DFT results

formula; functional; result
Si diffusion step along Si(0)-Si(II)-O at the Si(001)-SiO2 boundary (structure A, entry 7, 2.40 Å Si-Si bond, 136° Si-O-Si angle); PET-MAD (a learned potential); "E_f (relative to the atom in c-Si) 3.21 eV; migration barrier Em 0.662 eV"
Ge hop via O-Si⁴⁺-O (Si(110)/SiO2 interface, model A, around site 19, ∠Si-O-Si 139°/147°, strain -0.1%); PET-MAD (a learned potential); "E_f (relative to the atom in c-Si) 4.69 eV; migration barrier Em 0 eV"
interfacial P jump in Si(110)/SiO2 (model C, O-Si⁴⁺-O route around site 30, ∠Si-O-Si 156°/147°, strain ε = -3.0%); PET-MAD (a learned potential); "E_f (relative to the atom in c-Si) 4.92 eV; net energy change on hopping 0.295 eV"